DFT results

Zr3C2 in P-3m1, biaxial ε∥ = -0.75%, (11-20) plane | hybrid DFT (HSE06) | DOS near EF (about ±0.2 eV): 0.423 states/eV per atom | energy relative to the unstrained structure: 1.787 meV per atom | ⟨σ∥⟩ (tension positive): -2.466 GPa